1. (001) rs-MgO/rs-BeO SL, 4 and 2 cation planes in turn, stress-free, space group Pmn21, pseudocubic axes a ≤ b: PBEsol on r2SCAN+rVV10 geometries (remark: not checked against measurements; the rock-salt cell is probably only metastable) ⟨Z*aa⟩ of O -1.94 e, average Born effective charge of O along the b axis -1.94 e, mean oxygen Born dynamical charge along c -1.99 e
2. clean Si(001)-(2×1) under −1.5% biaxial strain, reaction AsH3(g) → AsH2* + H* (dissociative adsorption) at the two atoms of one dimer (bare Si and bare Si), 2.29 nm² supercell: transition-state theory on RPBE//r2SCAN+rVV10 (remark: r2SCAN+rVV10 missed its lab check on barriers) decadic logarithm of the rate per available site in 1/s, from the gas phase over the barrier, at 1 Torr and 400 °C 1.0, decadic logarithm of the rate per available site in 1/s, from the gas phase over the barrier, at 1 Torr and 600 °C 1.4, decadic logarithm of the rate per available site in 1/s, from the gas phase over the barrier, at 1 Torr and 800 °C 1.7, decadic logarithm of the rate per available site in 1/s, from the gas phase over the barrier, at 1 Torr and 1000 °C 1.9, log10 of the rate coefficient in s⁻¹ for crossing the barrier out of the adsorbed state at 400 °C 9.0, log10 of the rate coefficient in s⁻¹ for crossing the barrier out of the adsorbed state at 600 °C 9.9